Calculated properties

Compound; Space group; Theory; N(E_F) [per eV per atom]
SrY2Zn3; P4/mmm; r²SCAN; 0.69
IrAu2Zn8; #71; r²SCAN; 0.26
Sr5CaBi4; #12; r2SCAN+rVV10; 0.020
CaRhIrGe2; #119; r²SCAN; 0.25
Y3InTe; P21/m; r2SCAN+rVV10; 0.55
Rh6IrPt; #123; r²SCAN; 1.16
Ba2PdAu6Si; #166; r²SCAN; 0.38
Sc3GaN; #63; r²SCAN; 0.42
Mn2PtAl; #119; r²SCAN; 0.44
Ni3Al15Ge4; #229; r²SCAN; 0.22
LaYMg14; P-6m2; r²SCAN; 0.63
Au3Sb2; P-3m1; r²SCAN; 0.47
Sc8CO3N4; R-3m; r²SCAN; 0.17
RbCo2As2; #139; r²SCAN; 0.36
Ca2Pd4AgSn3; P-4m2; r²SCAN; 0.45
LaYPd4Ga2; #26; r²SCAN; 0.41